Calculated properties

We ran hybrid DFT (HSE06) on the Zn_Ge defect in rutile GeO2 [#136] (ground-state configuration in each charge state) (remark: not checked against measurements) and found that its relaxation volume for q = -1, EF at the VBM is 5.8 Å^3 and its relaxation volume in charge state -1 with the Fermi level at the conduction band minimum is -2.7 Å^3.
We ran hybrid DFT (HSE06) on Re on Ga's site in InGaZnO4 [P2/m] (Ga and Zn ordered in rows, charge +3, spin 1/2, about Cs symmetry, nucleus: Re with 5 O at 1.79 to 2.08 Å, part of the defect and with the most spin) (remark: transition-metal guests' couplings missed their lab check; the orbital term is left out, and may be large) and found that its axial ¹⁸⁷Re hyperfine coupling b (A∥ = a + 2b) is -228 MHz.
We ran hybrid DFT (HSE06) on an As dangling bond (backed by one As, one Ga and one In) with added Cl near the interface of Al2O3 on As-terminated In0.5Ga0.5As(001) (0.9 Å inside the In0.5Ga0.5As from interface 1, where its top As-terminated (001) surface meets Al2O3) (remark: one site in one model; the carrier is trapped on other atoms nearby; the site was built around H, so may be tight; a lower structure may be missing; a nearby site is lower; a lower state of another sort isn't counted; not checked against measurements) and found that its Cl binding energy at fixed charge state q = 0 (free-atom reference, positive = bound) is 2.65 eV.
When an O atom (bonded to 2 In and 1 Ga at 1.85 to 2.22 Å) in non-crystalline In–Ga–Zn oxide with [In]:[Ga]:[Zn] = 1:1:2 (quenched, defect-free, sample ID 5) is calculated with HSE06 on r2SCAN geometries (remark: such values missed their lab check; a learned potential made the glass), the NQCC C_Q for ¹⁷O is 6.03 MHz.
We ran rev-vdW-DF2 on RhO(acac)* dissociation to Rh(acac)* + O* on the (111) surface of rhodium (acac: acetylacetonate) and found that its breaking Rh-O bond distance at the TS is 2.59 angstrom, its ν_imag of the transition state (magnitude, slab frozen) is 97 cm^-1, its q_ads(TS), net Bader charge is -0.58 e and its zero-point energy correction to the forward activation energy is -0.04 eV.
We ran DFT (r2SCAN) on the Al adatom on Al-terminated L12 Al3Sc(110) (ideal cut, lowest-energy termination) (remark: not checked against measurements) and found that its ΔEf^eff vs. stoichiometric bulk at 300 °C is 0.21 eV.
We ran DD-PBE0 on interstitial O in non-crystalline Ga-Zn oxide of metal ratio Ga:Zn = 2:1 (site forming a peroxide in charge state 0, one O bonded to Ga (1.90 Å) and two Zn (2.15 and 2.31 Å), the other to two Zn (2.01 and 2.04 Å)) (remark: a learned potential made the glass; not checked against measurements, and a related check on crystals missed; a single hole may be bound too weakly; one site in one model) and found that its (0/1-) defect level below the bottom of the conduction band is 2.02 eV, its (1-/2-) defect level below the bottom of the conduction band is 2.23 eV, its (0/1-) defect level above the top of the valence band is 2.40 eV and its (1-/2-) defect level above the top of the valence band is 2.19 eV.
When CaPd2P2 [I4/mmm] ((001) top surface, current in that plane and perpendicular to [100], single crystal with fully diffuse surfaces) is calculated with r2SCAN + a Boltzmann size-effect model (remark: not checked against measurements; its bulk resistivity comes from a calculation that missed its lab check), the ρ(295 K) of a square wire, w = h = 5 nm is 66.1 μΩ·cm, the ρ(295 K) of a square wire, w = h = 10 nm is 48.8 μΩ·cm and the ρ(295 K) of a square wire, w = h = 20 nm is 39.7 μΩ·cm.
We ran RPBE//rev-vdW-DF2 on BH3* → BH2* + H* on Mo(111) (remark: not checked against measurements) and found that its reaction energy for separately adsorbed reactants and products is -0.27 eV.
We ran r2SCAN+rVV10 on a free-standing (-101) slab of monoclinic (P21/c) Hf0.5Zr0.5O2 with 8 cation layers (alternating Hf and Zr planes, bare surfaces) (remark: the same calculation in HSE06 missed its lab check; the k-mesh can miss a band edge) and found that its average bulk-referenced IP of the two surfaces is 6.70 eV.
When the S_F defect in rutile MgF2 (using elemental reference phases for the atomic chemical potentials) is calculated with hybrid DFT (HSE06) (remark: not checked against measurements), the E_form (EF at midgap) is 7.30 eV, the favoured charge state with the Fermi energy at the middle of the band gap is 0.00 e, the formation energy E_f of the defect with charge +4 for a Fermi level at the top of the valence band is -1.95 eV, the formation energy E_f of the defect with charge +3 for a Fermi level at the top of the valence band is -1.26 eV, the formation energy E_f of the defect with charge +2 for a Fermi level at the top of the valence band is 1.42 eV and the formation energy E_f of the defect with charge +1 for a Fermi level at the top of the valence band is 4.20 eV.
When the Zn_Si-H_i associate in diamond cubic Si [#227] (charge 0, spin 1/2, about C1 symmetry, nucleus: Si with 3 Si at 2.32 to 2.35 Å and 1 Zn at 2.39 Å, with the most spin) is calculated with PBEsol on HSE06 geometries (remark: probably depends on the cell's size; the isotropic part lacks core polarization), the isotropic hyperfine interaction with the ²⁹Si nucleus is -29.5 MHz and the ²⁹Si anisotropic hyperfine parameter b (with A∥ = a + 2b) is -14.3 MHz.
When the reaction Cl* + H* → HCl(g) (recombinative desorption) at neighbouring atoms of two dimers in one row (Ge-Cl and Ge-H) on otherwise H-covered Ge(001)-2×1, strained by −3.0% in its plane (2.41 nm² cell) is calculated with transition-state theory on HSE06-D3(BJ)//r2SCAN+rVV10 with a ωB97M-V cluster correction (remark: r2SCAN+rVV10 missed its lab check on barriers; a lower path may exist; the products lie above the transition state; the saddle may be that of another motion), the log k (base 10, s⁻¹), 300 °C is -3.7, the log k (base 10, s⁻¹), 400 °C is -1.0 and the log k (base 10, s⁻¹), 500 °C is 1.0.
When heavily doped InGaZnO4 (R3m) in which 1.4×10²¹ titanium atoms per cm³ replace 11.1% of the indium atoms (crystal with separate Ga and Zn layers, neutral dopants in a periodic supercell, undoped r2SCAN lattice parameters, without SOC) is calculated with DFT (r2SCAN) (remark: not checked against measurements; its carriers are neither clearly free nor bound), the mean energy of the second-lowest minority-spin Ti d level in the conduction band (above the valence band edge) is 4.45 eV, the bottom of the second-lowest minority-spin Ti d level in the conduction band (above the valence band edge) is 4.25 eV, the top of the second-lowest minority-spin Ti d level in the conduction band (above the valence band edge) is 4.64 eV, the filling of the second-lowest minority-spin Ti d level in the conduction band is 0.0 % and the share on Ti of the second-lowest minority-spin Ti d level in the conduction band is 66 %.
We ran DFT (r2SCAN) on the recoil ejection of H from the surface of Si0.5Ge0.5(100)-(2×1), with one H on each dimer atom (kick along the outward normal to the H atom, which has 1 H-Ge bond to the surface and is outermost, 1.22 nm² cell at 0 K) (remark: not checked against measurements) and found that its unrelaxed removal energy of neutral H (all atoms fixed) is 3.17 eV.
We ran rev-vdW-DF2 on SiHCl2 adsorbed on Si-terminated C54-TiSi2(111) precovered with 10.3 Cl per nm² (1.36 nm² cell) (remark: the surface itself rearranges; the layer rearranges into a higher form than its reference, and a lower one may exist; an adsorbed state may be short-lived; the layer has a lower arrangement that the search missed; may include a further rebuilding of the surface) and found that its Bader net charge Q_ads is 0.00 e, its work function shift upon adsorption is 0.05 eV and its wavenumber of the stiffest harmonic adsorbate mode is 2182 cm^-1.